Compound  Symmetry  System  Method  Remark  Result
hexagonal RhB  -  -  revTPSS  -  DOS within ~0.2 eV of EF 0.131 states/eV per atom
Ag₅YBa₂S₆  C2/m  +1% equibiaxial strain in (010), other strain components zero  PET-MAD-S 1.6 (machine-learned potential)  -  ΔE vs. the undeformed cell 1.900 meV per atom; average in-plane stress (σxx + σyy)/2 (tensile > 0) 1.271 GPa
ZrAl₂BaO₆  P-3m1  -  MACE-MPA-0 (machine-learned potential)  -  c11 62.18 GPa; c12 193.5 GPa; c13 122.6 GPa; c33 307.9 GPa; c44 76.84 GPa
NbTaAsP  Cm  -  PET-MAD-S 1.6 (machine-learned potential)  -  aggregate shear-wave velocity VS 3.217 km s⁻¹; Debye temperature ΘD from the average sound velocity 416.2 K
rock-salt MgSe  Fm-3m  at 1.5 GPa  PBEsol  -  directionally averaged lattice thermal conductivity κL at 300 K 13.86 W/m-K; orientation-averaged phonon thermal conductivity at 300 K for isotopically pure material 14.36 W/m-K
L12 AlPt₃  -  uniaxial strain ε = -2.25% along [111]  r²SCAN  without LO-TO splitting  ω_max(Γ) 230 1/cm
GaIn₃ScN₅  R3m  (0001) biaxial strain, ε = -2.25%  PBEsol  without LO-TO splitting  ω_max(Γ) 692 1/cm
Ruddlesden-Popper MnSr₂O₄  -  (100) biaxial strain, ε = +1.2%  SevenNet-l3i5 (machine-learned potential)  not the ground state  lowest ω_opt(Γ) (< 0 if imaginary) 107.6 1/cm
PbCO₂Cl  C2/m  -  HSE06  -  calculated bandgap 4.29 eV
V2SiSb3  P-4m2  -  r²SCAN  -  room-temperature resistivity 82.9 micro-ohm cm
YZrSn  P4/nmm  -  HSE06  -  bulk modulus B 80 GPa
KNa4CuO2Se  P4/mmm  -1.5% uniaxial strain along [001]  r²SCAN  doubtful: two programs disagree under PBEsol  extraordinary minus ordinary refractive index 0.022
AsPO₂F₆  P-1  under 2 GPa pressure  vdW-DF3-opt1  -  calculated minimum vertical band gap 4.946 eV
AgRbCs₄O₂Te  P4/mmm  -  r2SCAN+D4  doubtful  harmonic mean of the directional hole effective masses 1.682 m0
RaNa₂SiS₄  I-42m  -  PBEsol  -  E_form -1.32 eV/atom
GeSiC  Imm2  +3% strain along [100], no Poisson relaxation  r²SCAN  -  lowest ω_opt(Γ) (< 0 if imaginary) 137.2 1/cm
AlPdSrSi₂  I-4m2  -  SevenNet-0 (machine-learned potential)  without LO-TO splitting  ω_max(Γ) 318 1/cm
VTaW₂C₄  R-3m  -  SG4  -  E_form -0.21 eV/atom
Ir₂TaZr  Pm  -  PBEsol  -  DOS within ~0.2 eV of EF 0.620 states/eV per atom; mean Fermi velocity ⟨vF⟩ 3.866 10⁵ m/s; isotropic shear modulus μ (Hill approximation) 68.61 GPa; Hill-averaged Young's modulus 187.7 GPa; direction-averaged Drude plasma frequency 4.428 eV; product of resistivity and electron mean free path, averaged over directions 11.91 10⁻¹⁶ Ω m²
Cd₄K₂Cs₂AsP₃  Cm  under 2 GPa pressure  r²SCAN  without LO-TO splitting  ω_max(Γ) 312 1/cm
PdNbGe  I4/mmm  -  MACE-MPA-0 (machine-learned potential)  -  isotropic shear modulus μ (Hill approximation) 56.75 GPa; Hill-averaged Young's modulus 153.9 GPa; c11 223.8 GPa; c12 178.4 GPa; c13 131.1 GPa; c33 277.5 GPa
HfMo2C3  P-3m1  -  WC  -  DOS within ~0.2 eV of EF 0.529 states/eV per atom
Ga₃InP₂Sb₂  P3m1  (0001) biaxial strain, ε = -1.5%  r²SCAN  -  lattice parameter a 4.106 Å; c lattice constant 13.83 Å; density 5.176 g/cm3; ⟨dNN⟩ 2.489 Å; minimum first-shell distance around In 2.536 Å; distance from In to its farthest first-shell neighbor 2.571 Å
ZnPt₂ScLa  I-4m2  (001) biaxial strain, ε = -3%  HSE06  -  lowest ω_opt(Γ) (< 0 if imaginary) 76.39 1/cm
AlNi₂Zr  P6₃/mmc  -  LDA  -  DOS within ~0.2 eV of EF 0.700 states/eV per atom
Al₃Ga₂InAs₄Sb₂  Cm  -  HSE06  -  calculated bandgap 0.83 eV
Mn₈N  Fm-3m  -  MACE-MPA-0 (machine-learned potential)  -  bulk modulus B 157 GPa
Al₂GaScN₄  Pmm2  -  PBEsol  -  conduction-band effective mass 0.51 m0
wurtzite InN  P6₃mc  +1.8% [1-100]/[11-20] shear strain  r²SCAN  -  ΔE vs. the undeformed cell 0.900 meV per atom; shear stress 1.022 GPa
Au₃Pt₂  R-3m  -  OFR2  -  DOS within ~0.2 eV of EF 0.448 states/eV per atom
IrMo₃Ti₄  Pmmm  -  MACE-MPA-0 (machine-learned potential)  -  E_form -0.34 eV/atom
PbCs₂Cl₂At₂  I4/mmm  under 6 GPa pressure  PBEsol  doubtful: two programs disagree under PBEsol  average high-frequency dielectric constant 5.247; polarization-averaged long-wavelength refractive index 2.291